Calculated properties

With PBE, we obtain for Ag3Sb (100) [#59] (9.6 Å thick) (remark: doubtful: it includes the strain energy of another functional's geometry) an E_surf of 0.42 J/m².
Calculations on a nanosheet of NbWTe4 [#8] (2-layer) with PBE+D3(BJ) yield a density of states within about 0.2 eV of the Fermi energy of 0.546 states/eV per atom.